Simulation summary

The V_O–W_Hf center in baddeleyite-type HfO2 (charge -1, spin 3/2, on the O site with 3 Hf at a mean 2.08 Å, about C1 symmetry, nucleus: W with 5 O at 2.02 to 2.68 Å, part of the defect and with the most spin) was studied in DFT-HSE06 (remark: transition-metal guests' couplings missed their lab check; much of the isotropic part may be the PAW potential's error; the PAW potential made test molecules' isotropic parts too large; the orbital term is left out, and may be large; the isotropic part lacks core polarization; in a test radical the isotropic part was over 25% off the all-electron value), where its principal ¹⁸³W hyperfine coupling constant (smallest in magnitude) equals -88.1 MHz, its ¹⁸³W hyperfine tensor principal value of intermediate magnitude equals -93.2 MHz and its ¹⁸³W principal hyperfine coupling constant of largest magnitude equals -95.5 MHz.